Calculated properties

When Ba4CoNi3Ga8 (Cm) is calculated with r²SCAN+rVV10 (remark: doubtful: it includes the strain energy of another functional's geometry), the energy of mixing ΔE_mix (reference states: BaNiGa2 and BaCoGa2, both in space group Cmcm) is -0.647 meV/atom.